First-principles data

Compound	Symmetry	Functional	Result	measured
AlCo5La2B2	P4/mbm	DFT-r2SCAN	net magnetization 0.07 Bohr magnetons per atom	-
AgBaAsSe3	C2/m	r²SCAN+rVV10	principal component of the electric field gradient at the silver site -9.61 ×10²¹ V/m²; EFG asymmetry (Ag) 0.95; principal component of the electric field gradient at the barium site -6.65 ×10²¹ V/m²; EFG asymmetry (Ba) 0.22; magnitude of e²qQ/h at the Ba site 38.0 MHz; highest pure quadrupole resonance frequency of barium 19.1 MHz	-
Heusler InPd2Lu	-	DFT-r2SCAN	number of 5d electrons per lutetium atom in filled states 2.0; band center ε_5d − EF of occupied Lu states -3.04 eV; number of 4f electrons per lutetium atom in filled states 14; band center ε_4f − EF of occupied Lu states -4.93 eV; number of 4d electrons per palladium atom in filled states 9.3; band center ε_4d − EF of occupied Pd states -3.30 eV	-
C30H16CuN6O2	P-1	r²SCAN+rVV10	net magnetization 0.02 Bohr magnetons per atom	-
Fe2Ca9N8	C2/m	DFT-HSE06	calculated Eg (direct) 0.37 eV	-
Y6RhZn5	Cmmm	DFT-r2SCAN	L* 73; CIELAB a* (+ red, − green) 1; yellowness (b*) 0.00; C*ab 1	-
TaHgI6	C2/m	r²SCAN+rVV10	cell volume per atom 38.5 Å³/atom	-
ThCe2O6	I4/mmm	DFT-r2SCAN	average electron effective mass 16.00 m₀	-
Sr2CaGaO	P4/mmm	r²SCAN+rVV10	principal component of the electric field gradient at the oxygen site -1.13 ×10²¹ V/m²; EFG asymmetry (O) 0.00; magnitude of e²qQ/h at the O site 0.698 MHz; highest pure quadrupole resonance frequency of oxygen 0.209 MHz	-
PdNiTe3	Cmc2_1	DFT-r2SCAN	reflectance at a wavelength of 450 nm 54 %; reflectance at a wavelength of 550 nm 59 %; reflectance at a wavelength of 633 nm 64 %; reflectance at a wavelength of 650 nm 64 %	-
K4Pa3NpN8	R-3m	DFT-r2SCAN	calculated energy band gap 0.96 eV	-
NpNa2RbCl6	R3	r²SCAN+rVV10 shifted to the HSE06 gap	n(0) 1.62; ε_inf 2.63; real part of the complex refractive index at 589 nm 1.64; birefringence in the long-wavelength limit 0.011; refractive-index anisotropy at 589 nm 0.015; V-number 45	-
BaAl2Si2	I4/mmm	DFT-r2SCAN	reflectance at a wavelength of 450 nm 51 %; reflectance at a wavelength of 550 nm 47 %; reflectance at a wavelength of 633 nm 43 %; reflectance at a wavelength of 650 nm 42 %	-
Tl2TiBr5Cl	I4mm	r²SCAN+rVV10	number of 3p electrons per chlorine atom in filled states 5.4; VBM-referenced center of mass of the occupied Cl 3p partial DOS -2.34 eV	-
VMgF5	C2/c	r²SCAN+U	electron effective mass along a 19 m₀; me*[010] 23 m₀	-
MgB2O4	Pbcn	r²SCAN shifted to the HSE06 gap	index of refraction along a at a wavelength of 589 nm 1.66; refractive index n along [010] at λ = 589 nm 1.64; refractive index at 589 nm for light polarized along c 1.57	MgB2O4 (phase not stated): refractive index 1.605 (at 589 nm, least principal value), refractive index 1.66 (at 589 nm, greatest principal value)